Computed values

| Crystal | Space group | lab value | Functional | Formation energy [eV/atom] |
|---|---|---|---|---|
| PbInPt4La2 | P-3m1, No. 164 | - | DFT-r2SCAN | -0.93 |
| K3Y(BO3)2 | Pnnm | - | DFT-r2SCAN | -2.70 |
| ordered Na0.5Li0.5Ba | Pm-3m, No. 221 | - | DFT-r2SCAN | 0.01 |
| double perovskite Ba2FeMoO6 | Fm-3m | - | DFT-PBE | -2.28 |
| AlCu4Sc | F-43m, No. 216 | - | DFT-r2SCAN | -0.31 |
| Yb2O2S | P-3m1, No. 164 | - | DFT-r2SCAN | -3.08 |
| KYbV2O7 | C2 | - | DFT-r2SCAN | -2.80 |
| MgCa4O5 | R-3m, No. 166 | - | DFT-r2SCAN | -3.11 |
| CaAgPb | P-6m2 | - | DFT-r2SCAN | -0.47 |
| B2 CeMg | Pm-3m | formation enthalpy -16.1 kJ/mol (cubic, 298 K) | DFT-PBE | 0.07 |
| SnSrN2 | Pbca, No. 61 | - | DFT-r2SCAN | -0.47 |
| Sb | Im-3m | Sb (amorphous, IV, explosive): formation enthalpy 2.54 kcal/mol (298 K, relative to crystalline Sb III) | DFT-PBE | 0.23 |